Calculated properties

Q: What does PBEsol give for Mg3ZnO4 (C2/m)?
A: The a-axis lattice constant is 9.904 Å, the lattice parameter b is 2.991 Å, the lattice constant c is 5.174 Å, the theoretical density is 4.452 g/cc, the mean nearest-neighbor separation is 2.104 Å and the β angle of the conventional unit cell is 100.1 degrees.

Q: What does PBE give for a substitutional titanium impurity at the niobium site (TiNb) in TaNb<sub>2</sub>N<sub>3</sub> (tantalum niobium nitride) (No. 187) (site fraction 1/8)?
A: The a-axis lattice constant is 2.953 Å, the lattice constant c is 8.616 Å, the average distance from the impurity site to the 6 nearest atoms is 2.221 Å and the change in average atomic volume is -0.855 %.